## AuI in Cmcm
HSE06+D3(BJ) results
calculated electronic band gap: 2.37 eV